Compound, Symmetry, Case, Method, Remark, Result
monoclinic zirconium oxide, #14, "Mn dopant on a Zr site, spin magnetic moments of 4 and 5 μB in charge states -1 and -2, respectively", HSE, the host also self-traps holes; such values missed their lab check, emission linewidth at 0 K for hole capture by the -2 charge state 0.51 eV
beta-silicon nitride, -, "pair made of a Si antisite on the N site and a B dopant on a Si site, N site in a shell of 3 Si, mean radius 1.73 Å, charge states +2 and +1 with net moments of 0 μB and 1 μB respectively", r²SCAN, such values missed their lab check, PL band width W(0 K) for electron capture by the +2 state 0.62 eV
HfZrO4, Pc, "vacancy of O next to interstitial H, on the O site with 1 Hf + 2 Zr neighbours at a mean 2.11 Å, net spin 0 μB at charge -1 and 1 μB at charge -2, in a metastable form at charge -1", DD-r²SCAN, a lower electronic state was found; the host also self-traps holes; such values missed their lab check, emission linewidth at 0 K for hole capture by the -2 charge state 0.49 eV
cubic Y2O3, Ia-3, "vanadium (V, which isn't a vacancy) on Y's site, on the Y site with 6 O neighbours at a mean 2.28 Å, net spin 0 μB at charge +2 and 1 μB at charge +1", HSE, the host also self-traps holes; such values missed their lab check, emission linewidth at 0 K for hole capture by the +1 charge state 0.48 eV
ZrSiO4, I41/amd, "vacancy of O, net spin 0 μB at charge 0 and 1 μB at charge -1", HISS, such values missed their lab check, emission linewidth at 0 K for hole capture by the -1 charge state 0.55 eV
zinc-blende Si0.5Ge0.5, #216, "pair made of H in an interstitial position and a C dopant on a Si site, chemically ordered alloy, total spin moment of 0 μ_B in the +1 charge state and 1 μ_B in the 0 charge state", HISS, the same atoms are lower as another defect; such values missed their lab check, PL band width W(0 K) for electron capture by the +1 state 0.09 eV
monoclinic HfO2, P21/c, "Si on Hf's site next to a vacancy of O, on the O site with 3 Hf neighbours at a mean 2.08 Å, net spin 1 μB at charge +1 and 0 μB at charge 0, in a metastable form at charge +1", HISS, one charge is never the lowest (negative U); the host also self-traps holes; such values missed their lab check, emission linewidth at 0 K for hole capture by the 0 charge state 0.60 eV
BN, F-43m, "Ti on B's site, net spin 1 μB at charge 0 and 2 μB at charge -1", r²SCAN, such values missed their lab check, emission linewidth at 0 K for hole capture by the -1 charge state 0.52 eV
alpha-aluminium oxide, -, "C dopant on an Al site, spin magnetic moments of 0 and 1 μB in charge states +1 and 0, respectively", r²SCAN, such values missed their lab check, PL band width W(0 K) for electron capture by the +1 state 0.80 eV; emission linewidth at 0 K for hole capture by the 0 charge state 0.90 eV
wurtzite ZnO, P63mc, "Ag on Zn's site next to a vacancy of Zn, net spin 0 μB at charge -1 and 1 μB at charge -2", DD-r²SCAN, a lower electronic state was found; such values missed their lab check, PL band width W(0 K) for electron capture by the -1 state 0.40 eV; emission linewidth at 0 K for hole capture by the -2 charge state 0.36 eV
α-gallium(III) nitride, -, "pair made of the N self-interstitial and a Ge dopant on a Ga site, spin magnetic moments of 2 and 1 μB in charge states +2 and +1, respectively", DD-r²SCAN, the pair isn't bound at some charges; such values missed their lab check, PL band width W(0 K) for electron capture by the +2 state 0.51 eV; emission linewidth at 0 K for hole capture by the +1 charge state 0.48 eV
wurtzite AlN, P63mc, "Ca on Al's site next to a vacancy of Al, net spin 1 μB at charge -1 and 2 μB at charge -2, in a metastable form at charge -2", HSE, a lower electronic state was found; the pair isn't bound at some charges; such values missed their lab check, emission linewidth at 0 K for hole capture by the -2 charge state 0.60 eV